Computed values

* InGaAl3As5 (Imm2), (100) surface, 6.1 Å film: PBEsol+D3(BJ) CBM depth below vacuum 4.95 eV
* LaMnSi2 (Cmcm), (001) surface, 8.1 Å film: SevenNet-l3i5 (machine-learned potential) surface energy per unit area 1.23 J m⁻²
* Rh (Fm-3m), substitutional Au impurity (Au_Rh), 1 out of 27: PBEsol density of states within about 0.4 eV of the Fermi energy 1.394 states/eV per atom
* AlGaO3 (R3c), Hg substituting for Ga (Hg_Ga), 1 out of 8: PBE+D3 (remark: doubtful: a missing or small moment may come from starting with too little spin, or none) cell spin magnetic moment 0.000 Bohr magnetons, max. atomic spin moment ms 0.000 Bohr magnetons
* (10-10) CoIr surface (P6_3/mmc), 9.2 Å thick film: PBE (remark: not the ground state) workfunction 5.05 eV
* O4TiZr (I-4m2), neutral O monovacancy (V_O) (next to 2 Ti and 1 Zr), +1.6% biaxial (001) strain, 30-atom supercell, elemental reference states: PBE formation energy E_f 4.87 eV
* Se2Zr (P2_1/c), Ta substituting for Zr (Ta_Zr), 12.5% Ta-doped: r2SCAN cell spin magnetic moment 1 Bohr magnetons, max. atomic spin moment ms 0.604 Bohr magnetons
* LaCuAl3 (I4mm), (100) surface, 6.4 Å film: r2SCAN workfunction 3.84 eV
* Zr5CN4 (C2/m), (100) surface, 9.3 Å film: r2SCAN density of states within about 0.2 eV of the Fermi energy 0.293 states/eV per atom
* Al3Co (Pm-3m), Ni substituting for Co (Ni_Co), 25% Ni-doped: PBEsol cell length a 3.772 Å, doped-site bond distance d_avg, averaged over the 12 nearest neighbours 2.676 Å, ΔV_atom/V_atom 0.746 %
* CuNi2Te4 (Fd-3m): MACE-MPA-0 (machine-learned potential) G_VRH 21.66 GPa, Hill-averaged Young's modulus 58.43 GPa, elastic stiffness c11 86.86 GPa, elastic stiffness c12 53.30 GPa, elastic stiffness c44 25.69 GPa, maximum zone-centre vibrational frequency of the computational cell 216.6 cm^-1
* (100) PtSi2Ti surface (Pmn2_1), 6.0 Å thick film: PBE (remark: doubtful: it includes the strain energy of another functional's geometry) surface energy per unit area 1.08 J m⁻²